Calculations on MoCr4Al in F-43m with DFT (r2SCAN) yield a unscreened plasma energy of free electrons of 4.69 eV, a lowest plasmon of 21.03 eV, a sunlight absorbed by an opaque piece of 37 %, a daylight through a 10 nm film of 10 % and a mean interband ε2 from 800 to 2500 nm of 34.

With DFT (r2SCAN), we obtain for Pd3NiSr2As4 in P-4m2 a unscreened plasma energy of free electrons of 3.97 eV, a least unscreened plasma energy over polarisations of 1.64 eV, a lowest plasmon of 14.82 eV, a plasmonic quality −ε1/ε2 at 633 nm of 0.67, a sunlight absorbed by an opaque piece of 41 % and a daylight through a 10 nm film of 49 %.

With DFT (r2SCAN), we obtain for Zr6Ge2Si in P-62m a unscreened plasma energy of free electrons of 2.74 eV, a least unscreened plasma energy over polarisations of 1.85 eV, a lowest plasmon of 17.17 eV, a plasmonic quality −ε1/ε2 at 633 nm of 0.17, a sunlight absorbed by an opaque piece of 46 % and a daylight through a 10 nm film of 29 %.

With DFT (r2SCAN), we obtain for PtNiY2 in Amm2 a unscreened plasma energy of free electrons of 4.42 eV, a least unscreened plasma energy over polarisations of 3.36 eV, a lowest plasmon of 12.81 eV, a plasmonic quality −ε1/ε2 at 633 nm of 0.16, a sunlight absorbed by an opaque piece of 41 % and a daylight through a 10 nm film of 26 %.

Calculations on Pd2Mg4Sr in P42/mnm with DFT (r2SCAN) yield a unscreened plasma energy of free electrons of 5.27 eV, a least unscreened plasma energy over polarisations of 5.02 eV, a lowest plasmon of 8.13 eV, a plasmonic quality −ε1/ε2 at 633 nm of 1.1, a sunlight absorbed by an opaque piece of 27 % and a daylight through a 10 nm film of 36 %.

Calculations on ordered HfSb0.5As0.5 in P63/mmc with DFT (r2SCAN) yield a unscreened plasma energy of free electrons of 2.57 eV, a least unscreened plasma energy over polarisations of 2.20 eV, a lowest plasmon of 18.71 eV, a sunlight absorbed by an opaque piece of 48 %, a daylight through a 10 nm film of 27 % and a width of hyperbolic range of 0.00 eV.

With DFT (r2SCAN), we obtain for InNb4C2P in P-6m2 a unscreened plasma energy of free electrons of 4.26 eV, a least unscreened plasma energy over polarisations of 3.09 eV, a lowest plasmon of 20.35 eV, a sunlight absorbed by an opaque piece of 46 %, a daylight through a 10 nm film of 21 % and a width of hyperbolic range of 0.00 eV.

With DFT (r2SCAN), we obtain for Y3Pt2Ga9 in Immm a unscreened plasma energy of free electrons of 4.03 eV, a least unscreened plasma energy over polarisations of 2.77 eV, a lowest plasmon of 14.75 eV, a sunlight absorbed by an opaque piece of 42 %, a daylight through a 10 nm film of 18 % and a width of hyperbolic range of 0.00 eV.

With DFT (r2SCAN), we obtain for Nb4ZnC2As in P-6m2 a unscreened plasma energy of free electrons of 3.17 eV, a lowest plasmon of 20.85 eV, a sunlight absorbed by an opaque piece of 45 %, a daylight through a 10 nm film of 23 %, a width of hyperbolic range of 0.00 eV and a mean interband ε2 from 800 to 2500 nm of 39.

Calculations on Zn3Rh4V in Pmmm with DFT (r2SCAN) yield a unscreened plasma energy of free electrons of 3.55 eV, a least unscreened plasma energy over polarisations of 2.79 eV, a lowest plasmon of 18.73 eV, a sunlight absorbed by an opaque piece of 39 %, a daylight through a 10 nm film of 15 % and a width of hyperbolic range of 0.00 eV.

With DFT (r2SCAN), we obtain for PdRuNb6 in I4/mmm a unscreened plasma energy of free electrons of 4.23 eV, a least unscreened plasma energy over polarisations of 3.43 eV, a lowest plasmon of 11.42 eV, a plasmonic quality −ε1/ε2 at 633 nm of 0.37, a sunlight absorbed by an opaque piece of 31 % and a daylight through a 10 nm film of 14 %.

Calculations on Sn4AlLa2Li3 in P-4m2 with DFT (r2SCAN) yield a unscreened plasma energy of free electrons of 2.43 eV, a least unscreened plasma energy over polarisations of 1.03 eV, a lowest plasmon of 12.84 eV, a sunlight absorbed by an opaque piece of 48 %, a daylight through a 10 nm film of 21 % and a width of hyperbolic range of 0.25 eV.

Calculations on IrNiHf in P63/mmc with DFT (r2SCAN) yield a unscreened plasma energy of free electrons of 4.43 eV, a least unscreened plasma energy over polarisations of 4.21 eV, a lowest plasmon of 15.47 eV, a sunlight absorbed by an opaque piece of 46 %, a daylight through a 10 nm film of 22 % and a width of hyperbolic range of 0.00 eV.

Calculations on Ca2Pt4InSb3 in P-4m2 with DFT (r2SCAN) yield a unscreened plasma energy of free electrons of 4.80 eV, a least unscreened plasma energy over polarisations of 4.54 eV, a lowest plasmon of 13.32 eV, a plasmonic quality −ε1/ε2 at 633 nm of 0.35, a sunlight absorbed by an opaque piece of 42 % and a daylight through a 10 nm film of 39 %.

With DFT (r2SCAN), we obtain for CaPd2Al2 in I4/mmm a unscreened plasma energy of free electrons of 5.83 eV, a least unscreened plasma energy over polarisations of 4.30 eV, a lowest plasmon of 11.43 eV, a plasmonic quality −ε1/ε2 at 633 nm of 1.6, a sunlight absorbed by an opaque piece of 24 % and a daylight through a 10 nm film of 44 %.

With DFT (r2SCAN), we obtain for RhNiSrP2 in I-4m2 a unscreened plasma energy of free electrons of 4.58 eV, a least unscreened plasma energy over polarisations of 3.28 eV, a lowest plasmon of 16.30 eV, a plasmonic quality −ε1/ε2 at 633 nm of 0.33, a sunlight absorbed by an opaque piece of 45 % and a daylight through a 10 nm film of 50 %.

Calculations on Zn4Sc5Y in P4/mmm with DFT (r2SCAN) yield a unscreened plasma energy of free electrons of 3.06 eV, a least unscreened plasma energy over polarisations of 2.28 eV, a lowest plasmon of 12.93 eV, a plasmonic quality −ε1/ε2 at 633 nm of 0.04, a sunlight absorbed by an opaque piece of 46 % and a daylight through a 10 nm film of 32 %.

With DFT (r2SCAN), we obtain for Ni7Sb3 in C2/m a unscreened plasma energy of free electrons of 3.27 eV, a least unscreened plasma energy over polarisations of 2.73 eV, a lowest plasmon of 17.19 eV, a plasmonic quality −ε1/ε2 at 633 nm of 0.31, a sunlight absorbed by an opaque piece of 40 % and a daylight through a 10 nm film of 28 %.

Calculations on Hf6IrIn2 in P-62m with DFT (r2SCAN) yield a unscreened plasma energy of free electrons of 3.54 eV, a least unscreened plasma energy over polarisations of 1.97 eV, a lowest plasmon of 15.72 eV, a sunlight absorbed by an opaque piece of 46 %, a daylight through a 10 nm film of 27 % and a width of hyperbolic range of 0.00 eV.

With DFT (r2SCAN), we obtain for SnRh4Y3 in R-3m a unscreened plasma energy of free electrons of 3.57 eV, a least unscreened plasma energy over polarisations of 3.50 eV, a lowest plasmon of 12.23 eV, a sunlight absorbed by an opaque piece of 45 %, a daylight through a 10 nm film of 39 % and a width of hyperbolic range of 0.00 eV.

With DFT (r2SCAN), we obtain for AlY3 in Pm-3m a unscreened plasma energy of free electrons of 3.00 eV, a lowest plasmon of 12.56 eV, a plasmonic quality −ε1/ε2 at 633 nm of 0.69, a sunlight absorbed by an opaque piece of 41 %, a daylight through a 10 nm film of 34 % and a mean interband ε2 from 800 to 2500 nm of 34.

With DFT (r2SCAN), we obtain for SnAlMo6 in Pm-3 a unscreened plasma energy of free electrons of 4.84 eV, a lowest plasmon of 21.21 eV, a sunlight absorbed by an opaque piece of 38 %, a daylight through a 10 nm film of 13 % and a mean interband ε2 from 800 to 2500 nm of 47.

With DFT (r2SCAN), we obtain for Ga2Ru2BaC in P4/mmm a unscreened plasma energy of free electrons of 3.31 eV, a least unscreened plasma energy over polarisations of 3.25 eV, a lowest plasmon of 12.53 eV, a sunlight absorbed by an opaque piece of 50 %, a daylight through a 10 nm film of 31 % and a width of hyperbolic range of 0.00 eV.

With DFT (r2SCAN), we obtain for ScZn3 in Cmcm a unscreened plasma energy of free electrons of 5.13 eV, a least unscreened plasma energy over polarisations of 4.38 eV, a lowest plasmon of 13.58 eV, a plasmonic quality −ε1/ε2 at 633 nm of 0.57, a sunlight absorbed by an opaque piece of 36 % and a daylight through a 10 nm film of 31 %.

Calculations on Y2Ru3Pt in R-3m with DFT (r2SCAN) yield a unscreened plasma energy of free electrons of 3.31 eV, a least unscreened plasma energy over polarisations of 1.88 eV, a lowest plasmon of 10.36 eV, a plasmonic quality −ε1/ε2 at 633 nm of 0.34, a sunlight absorbed by an opaque piece of 33 % and a daylight through a 10 nm film of 13 %.

With DFT (r2SCAN), we obtain for Al5CuLa in P4/mmm a unscreened plasma energy of free electrons of 5.32 eV, a least unscreened plasma energy over polarisations of 4.34 eV, a lowest plasmon of 14.44 eV, a sunlight absorbed by an opaque piece of 35 %, a daylight through a 10 nm film of 14 % and a width of hyperbolic range of 0.00 eV.

With DFT (r2SCAN), we obtain for Y3Ag2Al9 in Immm a unscreened plasma energy of free electrons of 3.10 eV, a least unscreened plasma energy over polarisations of 2.53 eV, a lowest plasmon of 14.39 eV, a sunlight absorbed by an opaque piece of 39 %, a daylight through a 10 nm film of 16 % and a width of hyperbolic range of 0.00 eV.

With DFT (r2SCAN), we obtain for YMg2Pd2 in I4/mmm a unscreened plasma energy of free electrons of 5.33 eV, a least unscreened plasma energy over polarisations of 5.23 eV, a lowest plasmon of 9.57 eV, a plasmonic quality −ε1/ε2 at 633 nm of 1.4, a sunlight absorbed by an opaque piece of 29 % and a daylight through a 10 nm film of 43 %.

Calculations on AlCo2Mg in P4/mmm with DFT (r2SCAN) yield a unscreened plasma energy of free electrons of 3.70 eV, a least unscreened plasma energy over polarisations of 3.43 eV, a lowest plasmon of 16.49 eV, a plasmonic quality −ε1/ε2 at 633 nm of 0.09, a sunlight absorbed by an opaque piece of 44 % and a daylight through a 10 nm film of 23 %.

Calculations on Rh3PdSn2 in Pmc21 with DFT (r2SCAN) yield a unscreened plasma energy of free electrons of 2.88 eV, a least unscreened plasma energy over polarisations of 2.46 eV, a lowest plasmon of 19.33 eV, a plasmonic quality −ε1/ε2 at 633 nm of 0.20, a sunlight absorbed by an opaque piece of 40 % and a daylight through a 10 nm film of 26 %.

With DFT (r2SCAN), we obtain for ZnNi3Y4 in Pmm2 a unscreened plasma energy of free electrons of 3.29 eV, a least unscreened plasma energy over polarisations of 2.04 eV, a lowest plasmon of 13.00 eV, a plasmonic quality −ε1/ε2 at 633 nm of 0.27, a sunlight absorbed by an opaque piece of 38 % and a daylight through a 10 nm film of 27 %.

Calculations on SnRh2Y5 in I4/mcm with DFT (r2SCAN) yield a unscreened plasma energy of free electrons of 2.27 eV, a lowest plasmon of 12.79 eV, a plasmonic quality −ε1/ε2 at 633 nm of 0.07, a sunlight absorbed by an opaque piece of 45 %, a daylight through a 10 nm film of 28 % and a width of hyperbolic range of 0.00 eV.